aqueous-phase reaction Si(OH)₃-Si(GeH₃)₃ + HF₂⁻ (Si–Si cleavage, SiGe cluster model), 3 further explicit waters, etchant at 1 mol/L, associative path
functional: ωB97M-V/SMD//B3LYP-D4
remark: this method missed its lab check
contribution of the gas-phase electronic energy to Δ‡G at T = 25 °C: -105.9 kJ/mol
continuum solvation component of the Gibbs free energy barrier at 25 °C: 79.6 kJ/mol
ΔZPVE term in ΔG‡ (25 °C): 15.8 kJ/mol
thermal enthalpy contribution to ΔG‡ at 25 °C: -2.9 kJ/mol
entropic contribution (−TΔS‡) to the Gibbs free energy of activation at 25 °C: 62.3 kJ/mol

the gas-phase dissociative electron attachment e⁻ + SiH3(NsBu2) → SiH3⁻ + NsBu2
functional: CCSD(T)//ωB97X-D3(BJ)
remark: not checked against measurements
E_th (thermochemical, 0 K): 2.34 eV

gallium-doped ZrO₂ in the polar Pca2_1 phase, Ga on 12.5% of cation sites with compensating V_O on 3.12% of O sites, (001) film at 0% biaxial strain, one quasi-random Zr28Ga4O62 cell, uniform polarization reversal through the tetragonal structure
functional: HSE06 on r2SCAN+rVV10 geometries
remark: not checked against measurements; the polar phase is strongly distorted; the tetragonal structure is distorted; the reversed state isn't stable
barrier to the t-phase: 0.2 meV per formula unit

the gas-phase protolysis WOCl4 + HN(CH3)2 → WO(N(CH3)2)Cl3 + HCl
functional: r2SCAN-D4//ωB97X-D3(BJ)
remark: the same calculation in ωB97M-V missed its lab check on activation energies
activation enthalpy at 298 K relative to the separated reactants on the singlet surface: 15.9 kJ/mol

the reaction Ru(cod)(CO)3* → Ru(cyclo[CCH2CH2CHCHCH2CH2CH])(CO)3* + H* on Ru(0001) precovered with 7.5 CO per nm², 1.59 nm² cell, cod: 1,5-cyclooctadiene
functional: harmonic transition-state theory on RPBE//rev-vdW-DF2
remark: may be too fast, as any rise to the separated fragments isn't counted
log10(s_r) at 300 °C, with s_r the reactive sticking coefficient without blocking by the layer: -23.2

cobalt interstitial in amorphous As₂Se₃, charge +2, Fermi level at mid-gap, mean over cells' lowest sites
functional: r2SCAN
remark: not checked against measurements; a learned potential made the glass; the guest binds to a flaw of the glass in some cells
solution energy relative to bulk Co: 0.76 eV
dissolution energy with respect to a free Co atom: -3.86 eV

InGaZnO₄ (IGZO) [P2/m], (Zn_Ga + Ga_Zn) complex, with its cations ordered, net spin 1 μB at charge +1 and 0 μB at charge 0, in a metastable form at charge +1
functional: HISS + one-dimensional multiphonon theory with HSE06 coupling
remark: from an extrapolated curve; such values missed their lab check badly, and real capture can be far faster
σ_p(T = 300 K) for direct multiphonon capture of a hole at a defect of charge 0: 3.5e-15 cm²

individual H adatom on a bare (-111)-oriented monoclinic ZrO₂ substrate
functional: transition-state theory on HSE06//r2SCAN+rVV10 with r2SCAN+rVV10's prefactor
remark: the same calculation in r2SCAN+rVV10 missed its lab check on barriers; it may desorb before it hops
single-path hopping rate in the most favorable direction at 25 °C: 3.7e-16 s⁻¹
single-path hopping rate in the most favorable direction at 100 °C: 1.9e-10 s⁻¹
single-path hopping rate in the most favorable direction at 250 °C: 0.00062 s⁻¹
single-path hopping rate in the most favorable direction at 400 °C: 2.5 s⁻¹

hydroxylated α-Al2O3(0001), with 15.3 bridging OH per nm², reaction O-AlMe(OiPr)* + O3 → O-AlMe(OCMe2-OOOH)* (oxidant's insertion; following O-H* + AlMe2(OiPr) → O-AlMe(OiPr)* + CH4; the grafted Al is bonded to one O and one OH of the surface), 1.37 nm² cell
functional: r2SCAN+rVV10
remark: not checked against measurements; an electron probably moves on adsorption; its electronic state is in doubt; the surface has already gained unpaired spins
binding energy before reaction (negative if bound): -1.39 eV

HfO₂ (hafnia) [Pca2₁], (Sc_Hf + N_O) complex, charge +1, at a 3-fold site of O, C1 symmetry, local vibrational mode: the only one, mainly a stretch of O-N
functional: PBEsol at r2SCAN's lattice
remark: its lab check passed, but had no case like this
harmonic wavenumber ν̃: 970 1/cm

amorphous Ga-Zn oxide (Ga:Zn = 2:1), O atom (neighbours Ga at 1.83 Å (which has 4 O), Ga at 1.85 Å (4 O), Zn at 1.96 Å (4 O)), defect-free, quenched sample 8, 1 eV broadening, energy scale calibrated to ZnO's measured peak
functional: r2SCAN with a full core hole
remark: such values missed their lab check; a learned potential made the glass
O K-edge absorption threshold (taken at a cross-section of 0.25 Mb): 532.50 eV
center of mass of the O K-edge XAS spectrum between 528 and 548 eV: 538.82 eV
photon energy hν of the single maximum in the O K-edge photoabsorption cross-section: 535.1 eV

InP [F-43m], ordered alloy with Sn on 1 of 8 In sites, neutral In7SnP8 cell of symmetry F-43m, in tension along [111], other stresses relaxed
functional: HSE06 on r2SCAN geometries
remark: on a coarse k-mesh that may miss the band edges
HOMO–LUMO gap at the maximum r2SCAN stress (zero if the dopant introduces carriers): 0.00 eV

a bilayer of α-In2Se3-type Al2Te3 (fourfold side up) on α-In2Se3-type Al2Te3 (fourfold side down) in AbBcA CaBbC stacking, sites lettered from the bottom, anions in capitals
functional: rev-vdW-DF2 with spin-orbit coupling
remark: not checked against measurements
E_VBM − E_vac(top) at 0.26 of the way from Γ to M: -4.347 eV
fraction of the VBM probability density in layer 1 from the bottom: 50 %
fraction of the VBM probability density in layer 2 from the bottom: 50 %
vacuum-aligned CBM at M (top-side vacuum reference): -3.731 eV
CBM weight on layer 1 from the bottom: 50 %
CBM weight on layer 2 from the bottom: 50 %

amorphous oxide of In and Zn in the atomic ratio 2:1, O atom (bonded to 3 In at 2.04 to 2.15 Å), defect-free, quenched sample 3
functional: HSE06 on r2SCAN geometries
remark: such values missed their lab check; a learned potential made the glass
oxygen-17 quadrupolar coupling C_Q: 2.94 MHz

MgZn3Se4 [P-43m], Ru on Zn's site, an ordered alloy
functional: r2SCAN with HSE06 band edges
ZPL energy for electron capture by the +2 charge state: 2.06 eV
reorganization energy for electron capture by the q = +2 defect: 0.32 eV
⟨ħω⟩ (e⁻ capture, initial q = +2): 22 meV
lower bound on the HR factor for electron capture at charge +2: 14.5
classical nonradiative multiphonon (NMP) barrier for electron capture in charge state +2: 2.35 eV
emission FWHM at 300 K for electron capture in charge state +2: 0.31 eV

amorphous oxide of In and Ga in the atomic ratio 1:5, O atom (bonded to 3 Ga; 2.85 Å from the defect) at interstitial H (charge -1; as a hydroxyl; nearest metals Ga at 2.6 Å, Ga at 2.6 Å, Ga at 2.8 Å, Ga at 2.8 Å and In at 3.0 Å)
functional: LAK on r2SCAN geometries
remark: such values missed their lab check; a learned potential made the glass; the structure isn't a minimum in HSE06; metals trap two of the electrons, and in HSE06 such forms are almost never as stable as charge +1; includes a lasting rearrangement of the glass
oxygen-17 quadrupolar coupling C_Q: 5.81 MHz

pristine GaP(110), recoil ejection of P from the surface, kick along the outward normal to the P atom, which has 4 P-Ga bonds to the surface and lies 2.13 Å below the highest atom, 1.25 nm² cell at 0 K
functional: r2SCAN molecular dynamics
remark: not checked against measurements; it probably has to squeeze past another atom; a weaker kick sends it skimming sideways, and might free it in the end
threshold energy for recoil ejection: 11.1 eV
threshold recoil energy divided by the unrelaxed removal energy: 1.54

gaseous SiF3(Me-amd), name: (N,N'-dimethylacetamidinato)trifluorosilane
functional: G0W0@ωB97X-D3(BJ)//ωB97X-D3(BJ)
remark: not checked against measurements
negative of the energy of occupied level 27 relative to vacuum, counted from the highest, degenerate levels grouped: 36.9 eV

InAlP2 (P-4m2) with Se on 1.56% of the P sites (3.4×10²⁰ cm⁻³), ordered alloy, periodic array of neutral dopants, at the undoped r2SCAN lattice, no spin-orbit coupling
functional: LAK on r2SCAN geometries
remark: the same calculation in HSE06 missed its lab check; the sampled k-points may miss some valleys
Fermi level position above the VBM: 2.474 eV
electron conductivity effective mass: 0.457 m0
ω_p (unscreened): 1.01 eV

Ti₂AlC [P6₃/mmc], interstitial cadmium diffusion
functional: r2SCAN
local magnetic moment on Cd in the transition state: 0 μB
relaxation volume ΔV_rel at the transition state: 17.3 Å3
minimum Cd-Al distance at the transition state: 2.42 Å
minimum Cd-Ti distance at the transition state: 2.80 Å

OH/4H-SiC(0001) (1 ML, Si on-top sites), band of the O-H stretch of hydrogen-bonded OH bonded to Hf and Si (the lower in wavenumber of 2 such; one mode per cell) at the reacting site after the step O-H* + Hf(NMe2)4 → O-Hf(NMe2)3* + HNMe2, 1.0 nm² cell
functional: rev-vdW-DF2
remark: not checked against measurements; an idealized termination; the product may have lower forms
IR intensity per cell with the field normal to the surface: 0.2 km/mol

amorphous oxide of Ga and Zn in the atomic ratio 5:1, O atom (bonded to 3 Ga; 3.75 Å from the defect) at an O vacancy with one H 2.2 Å away (charge -1; as H on metal; the missing O was bonded to 2 Ga and 1 Zn; the metals nearest to the vacant site are Ga at 1.6 Å, Ga at 1.7 Å, Zn at 2.4 Å, Ga at 3.0 Å and Ga at 3.1 Å)
functional: HSE06 on r2SCAN geometries
remark: such values missed their lab check; a learned potential made the glass; metals trap two of the electrons
oxygen-17 quadrupolar coupling C_Q: 5.59 MHz

added nitrogen atom in amorphous Ru₃₇Ta₃₇N₂₆, in one cell, at the most stable site, with nearby atoms Ru 2.00, Ta 2.04, Ta 2.05, Ta 2.06 Å away, without zero-point energy
functional: r2SCAN
remark: not checked against measurements; a learned potential made the glass
solution energy E_sol at the lowest-energy site (per atom, referenced to N₂ gas): -1.46 eV

rhombohedral LAO [R-3c], N_O, net spin 0 μB at charge +3 and 1 μB at charge +2, in a metastable form at charge +2
functional: r2SCAN
remark: it has rearranged away from the named sites; one charge is never the lowest (negative U); from an extrapolated curve; such values missed their lab check
reorganisation energy λ for q = +3, starting at the q = +2 equilibrium geometry: 1.57 eV
reorganisation energy λ for q = +2, starting at the q = +3 equilibrium geometry: 4.16 eV